reaction TaH(NH2)Cp2* → TaHCp2(NH)* + H* on N-terminated ε-TaN(10-11) / harmonic transition-state theory on r2SCAN+rVV10//rev-vdW-DF2 (remark: the same calculation in rev-vdW-DF2 missed its lab check on barriers; an adsorbate's ring lies on the surface, and has nearly left its metal) / base-10 logarithm of the forward reaction rate constant in s⁻¹ at 200 °C: 8.1 / base-10 logarithm of the forward reaction rate constant in s⁻¹ at 300 °C: 9.0 / base-10 logarithm of the forward reaction rate constant in s⁻¹ at 400 °C: 9.6
reaction Mo(Cp)* + H* → Mo* + CpH* on Si-terminated Mo5Si3(110) / harmonic transition-state theory on optB88-vdW//rev-vdW-DF2 (remark: the same calculation in rev-vdW-DF2 missed its lab check on barriers) / log10 of the forward rate coefficient in s⁻¹ per surface site at 200 °C, for unit coverages of the reactants: -26.4 / log10 of the forward rate coefficient in s⁻¹ per surface site at 300 °C, for unit coverages of the reactants: -19.6 / log10 of the forward rate coefficient in s⁻¹ per surface site at 400 °C, for unit coverages of the reactants: -14.7 / log10 of the reverse reaction rate per site in s⁻¹ at unit coverages and 300 °C: 1.8
*AlHI₂ → *AlI₂ + *H on Ni₂Al₃(101̄1) (Al-terminated) / harmonic transition-state theory on r2SCAN+rVV10//rev-vdW-DF2 (remark: the same calculation in rev-vdW-DF2 missed its lab check on barriers) / base-10 logarithm of the forward reaction rate constant in s⁻¹ at 200 °C: 6.4 / base-10 logarithm of the forward reaction rate constant in s⁻¹ at 300 °C: 7.5 / base-10 logarithm of the forward reaction rate constant in s⁻¹ at 400 °C: 8.3 / log10 of the reverse reaction rate per site in s⁻¹ at unit coverages and 300 °C: 9.6 / common logarithm of the reaction probability per molecule striking the surface from the gas at 300 °C: 0.0
reaction Ir(MeCp)(cod)* + O* → Ir(cyclo[CH2CH2CHCHCH2CHCHCH])(MeCp)* + OH* on Ir(100), cod: 1,5-cyclooctadiene / harmonic transition-state theory on optB88-vdW//rev-vdW-DF2 (remark: the same calculation in rev-vdW-DF2 missed its lab check on barriers) / log10 of the forward rate coefficient in s⁻¹ per surface site at 200 °C, for unit coverages of the reactants: 3.1 / log10 of the forward rate coefficient in s⁻¹ per surface site at 300 °C, for unit coverages of the reactants: 4.8 / log10 of the forward rate coefficient in s⁻¹ per surface site at 400 °C, for unit coverages of the reactants: 6.0
the reaction CpH* → (Cp)* + H* on Al-terminated D023-ZrAl3(110) / harmonic transition-state theory on optB88-vdW//rev-vdW-DF2 (remark: the same calculation in rev-vdW-DF2 missed its lab check on barriers) / base-10 logarithm of the forward reaction rate constant in s⁻¹ at 200 °C: 4.6 / base-10 logarithm of the forward reaction rate constant in s⁻¹ at 300 °C: 6.1 / base-10 logarithm of the forward reaction rate constant in s⁻¹ at 400 °C: 7.2 / log10 of the reverse reaction rate per site in s⁻¹ at unit coverages and 300 °C: 2.7 / common logarithm of the reaction probability per molecule striking the surface from the gas at 300 °C: -0.9
the reaction Mo(CH2CHCH2)Cp(CO)2* → Mo(cyclo[CCHCHCHCH])(CH2CHCH2)(CO)2* + H* on Mo(321) / harmonic transition-state theory on optB88-vdW//rev-vdW-DF2 (remark: the same calculation in rev-vdW-DF2 missed its lab check on barriers; an adsorbate's ring lies on the surface, and has nearly left its metal) / base-10 logarithm of the forward reaction rate constant in s⁻¹ at 200 °C: 3.9 / base-10 logarithm of the forward reaction rate constant in s⁻¹ at 300 °C: 5.5 / base-10 logarithm of the forward reaction rate constant in s⁻¹ at 400 °C: 6.6 / log10 of the reverse reaction rate per site in s⁻¹ at unit coverages and 300 °C: -3.6
reaction Rh(MeCp)(chd)* → Rh(chd)* + (MeCp)* on Rh(211) precovered with 7.9 O per nm², 1.78 nm² cell, chd: 1,3-cyclohexadiene / harmonic transition-state theory on rev-vdW-DF2 (remark: this method missed its lab check on clean surfaces' barriers; the layer rearranges into a higher form than its reference, and a lower one may exist; an adsorbate's ring lies on the surface, and has nearly left its metal; may be too fast, as any rise to the separated fragments isn't counted) / base-10 logarithm of the forward reaction rate constant in s⁻¹ at 200 °C: 10.4 / base-10 logarithm of the forward reaction rate constant in s⁻¹ at 300 °C: 10.9 / base-10 logarithm of the forward reaction rate constant in s⁻¹ at 400 °C: 11.3
the reaction CH3CHCHC* → CH2CHCHC* + H* on Co(0001) / harmonic transition-state theory on optB88-vdW//rev-vdW-DF2 (remark: the same calculation in rev-vdW-DF2 missed its lab check on barriers) / base-10 logarithm of the forward reaction rate constant in s⁻¹ at 200 °C: 8.6 / base-10 logarithm of the forward reaction rate constant in s⁻¹ at 300 °C: 9.3 / base-10 logarithm of the forward reaction rate constant in s⁻¹ at 400 °C: 9.7 / log10 of the reverse reaction rate per site in s⁻¹ at unit coverages and 300 °C: 7.0